compound & symmetry & case & functional & remark & result \\
\hline
tetragonal NaBaSb (sodium barium antimonide) & P4/nmm, #129 & - & HSE06 & - & calculated least direct gap 1.12 eV \\
(010)-oriented monoclinic HgO7S2 surface & P2_1/c, #14 & - & r2SCAN+rVV10 & - & semilocal ionisation energy 8.87 eV; semilocal electron affinity 5.62 eV \\
tetragonal Hf2Ni intermetallic & I4/mcm, #140 & (211) slab, spin-unpolarized & r2SCAN+rVV10 & - & work function 4.19 eV \\
orthorhombic CaAu12Pb3Bi2 intermetallic & Imm2, #44 & - & r2SCAN & - & formation energy -0.17 eV/atom \\
tetragonal Hf2Ir5Au intermetallic & P4/mmm, #123 & - & r2SCAN & - & formation energy -0.79 eV/atom \\
GaAs: GaAs with 3 As added, in charge state −1, structure 42849e & - & - & PBEsol & - & energy from the start 0.48 eV \\
hexagonal U2Co3Ge (uranium cobalt germanide) & P6_3/mmc, #194 & - & r2SCAN & the magnetic order is undecided & magnetic moment 0.00 μB/atom \\
monoclinic Ca3H2La8N9 & C2/m, #12 & - & r2SCAN+rVV10 & - & formation energy -1.37 eV/atom \\